Computed values

formula, space group, system, method, remark, cell volume per atom [Å3/atom]
Zn₆Te₅O, #157, -, DFT (PBEsol), -, 24.5
FeCo₃, #12, -1.2% biaxial strain in the (001) plane, DFT (PBEsol), -, 10.5
rocksalt baria, #225, -, DFT (r2SCAN), -, 21.8
Al₄InP₅, #160, +1% uniaxial strain along [0001], PET-OMat-S (machine-learned potential), -, 22.0
HgCdSSe, #160, at 1 GPa, DFT (PBEsol), -, 26.4
HgPt₃, #221, +0.8% biaxial strain in the (111) plane, DFT (r2SCAN), -, 16.6
Ru₆NbTa, #123, -, PET-OMat-S (machine-learned potential), -, 14.8
MoW₂O₉, #65, +1.6% uniaxial strain along [001], PET-MAD-S 1.6 (machine-learned potential), -, 15.1
AlCuAgPt, #47, at 6 GPa, EAM (force field), doubtful: it relaxed to a cell whose proportions differ from the given one's by over 8%, 14.1
Si₅CGe₄, #160, -, PET-OMAD-S (machine-learned potential), -, 18.9
TaSTe, #187, -, PBE+D3(BJ), -, 21.5
Mo₃KS₃, #176, -0.5% biaxial strain in the (0001) plane, DFT (PBE), -, 22.0